Calculated properties

| compound | symmetry | case | method | Bader charge of Au [e] | magnetic moment of Au [μB] | relaxation volume [Å³] | shortest Au-Al distance [Å] |
|---|---|---|---|---|---|---|---|
| NbAl3 | I4/mmm | Au on Nb's site | DFT-r2SCAN | -2.20 | 0 | 2.6 | 2.69 |